Within r2SCAN+rVV10, MnP-type MoAs in Pnma is found to have a formation enthalpy of -0.29 eV atom⁻¹.
Within r2SCAN+rVV10, Pb2ZrO5 in P21/c is found to have a formation enthalpy of -2.11 eV atom⁻¹.
Within r2SCAN meta-GGA, orthorhombic MnFe7B4 in No. 38 is found to have a formation enthalpy of -0.24 eV atom⁻¹.
orthorhombic La3Nb2Ge2 in No. 63 was studied in r2SCAN meta-GGA, where its formation enthalpy equals -0.48 eV atom⁻¹.
Within r2SCAN+rVV10, ZnRh2SiS6 in Cm is found to have a formation enthalpy of -0.73 eV atom⁻¹.
triclinic Ni2WO5 in No. 2 was studied in r2SCAN+rVV10, where its formation enthalpy equals -1.80 eV atom⁻¹.
YCu3O6 in P-3m1 was studied in r2SCAN meta-GGA, where its formation enthalpy equals -1.36 eV atom⁻¹.
Within r2SCAN meta-GGA, trigonal Mg3Mn2Ge2Te7 in No. 156 is found to have a formation enthalpy of -0.59 eV atom⁻¹.
LiF in P42/mnm was studied in r2SCAN meta-GGA, where its formation enthalpy equals -3.13 eV atom⁻¹. When LiF (rock salt, Fm-3m) is measured, the formation enthalpy is -616 kJ/mol, or -3.19 eV/atom.
Within r2SCAN meta-GGA, tetragonal HgZnI2 in No. 119 is found to have a formation enthalpy of -0.47 eV atom⁻¹.
triclinic CuHfVO5 in No. 2 was studied in r2SCAN meta-GGA, where its formation enthalpy equals -2.56 eV atom⁻¹.
Within r2SCAN meta-GGA, orthorhombic SrLaAl in No. 62 is found to have a formation enthalpy of -0.24 eV atom⁻¹.
trigonal gadolinium aluminium garnet (Gd3Al5O12) in No. 164 was studied in HSE06 hybrid DFT, where its formation enthalpy equals -3.10 eV atom⁻¹.
Within r2SCAN+U, monoclinic MnFeF5 in No. 14 is found to have a formation enthalpy of -2.75 eV atom⁻¹.
Within r2SCAN+U+rVV10, Mn2OBr2 in I4/mmm is found to have a formation enthalpy of -1.43 eV atom⁻¹.
Within r2SCAN+U, VSb2O6 in P-31m is found to have a formation enthalpy of -1.78 eV atom⁻¹.
Within r2SCAN meta-GGA, hexagonal SmFe4B in No. 191 is found to have a formation enthalpy of -0.12 eV atom⁻¹.
monoclinic MgZrSnO4 in No. 12 was studied in r2SCAN+rVV10, where its formation enthalpy equals -2.79 eV atom⁻¹.
Within r2SCAN meta-GGA, rhombohedral RbDy2AlO5 in No. 155 is found to have a formation enthalpy of -3.36 eV atom⁻¹.
Within r2SCAN+rVV10, tetragonal Ba3Mn4Zn3As4Te4 in No. 119 is found to have a formation enthalpy of -0.94 eV atom⁻¹.
Within r2SCAN+rVV10, orthorhombic Ba2Ta4Se3S5 in No. 26 is found to have a formation enthalpy of -1.52 eV atom⁻¹.
monoclinic PtAu2MoO6 in No. 11 (spin-restricted) was studied in r2SCAN meta-GGA, where its formation enthalpy equals -0.96 eV atom⁻¹.
Within r2SCAN meta-GGA, triclinic Zn2MoTc2N6 in No. 1 is found to have a formation enthalpy of -0.23 eV atom⁻¹.
Ru2VO5 in I41/amd was studied in r2SCAN+U, where its formation enthalpy equals -1.50 eV atom⁻¹.
Within r2SCAN meta-GGA, orthorhombic SnGe2Sb in No. 74 is found to have a formation enthalpy of 0.05 eV atom⁻¹.
Within DFT (PBEsol), PdBe2 in Fd-3m is found to have a formation enthalpy of -0.42 eV atom⁻¹.
Within r2SCAN+rVV10, hexagonal Ga(CO3)F in No. 176 is found to have a formation enthalpy of -1.93 eV atom⁻¹.
orthorhombic NaWSi2 in No. 63 was studied in r2SCAN meta-GGA, where its formation enthalpy equals -0.18 eV atom⁻¹.
Pr2PdGeRu2O12 in P312 was studied in r2SCAN+rVV10, where its formation enthalpy equals -1.91 eV atom⁻¹.
rhombohedral TiVO3 in No. 148 was studied in r2SCAN+U, where its formation enthalpy equals -2.90 eV atom⁻¹.
orthorhombic Ti3Ag2Ge3 in No. 59 was studied in r2SCAN meta-GGA, where its formation enthalpy equals -0.44 eV atom⁻¹.
YVO4 in P21/c was studied in r2SCAN meta-GGA, where its formation enthalpy equals -3.21 eV atom⁻¹.